r²SCANh run on Al16GeSi7Se8 (I-4) finished: formation enthalpy = -0.40 eV atom⁻¹
r2SCAN meta-GGA run on Au2 Ga3 Y3 (Cmcm) finished: mass density = 8.43 g/cc, E_hull (compound itself excluded from the hull) = 20 meV/atom, cohesive energy = 4.32 eV atom⁻¹, N(EF) = 0.42 per eV per atom
r2SCAN meta-GGA run on Ba1 Ni2 Si1 (Pmmn) finished: elastic shear modulus = 25 GPa, Young's modulus = 66 GPa
r²SCAN+U run on Mg7 Ni1 O8 (P4/mmm) finished: max. atomic moment = 1.66 Bohr magnetons, μ0M = 0.00 T, magnetic energy difference ΔE = E_other − EFM (lowest-energy other order) = -94 meV per magnetic atom
r2SCAN meta-GGA run on PrPd2In (P63/mmc) (remark: 4f moments left out) finished: magnetic moment per atom = 0.00 μ_B/atom
r2SCAN meta-GGA run on N4 Nb2 Sm1 (Pnma) finished: formation enthalpy = -1.35 eV atom⁻¹
r2SCAN meta-GGA run on Ca1 Cu1 O4 V1 (Cmcm) finished: atomic volume = 12.8 Å^3/atom
r2SCAN meta-GGA run on Li1 Na1 S1 (P4/nmm) finished: magnetic moment per atom = 0.00 μ_B/atom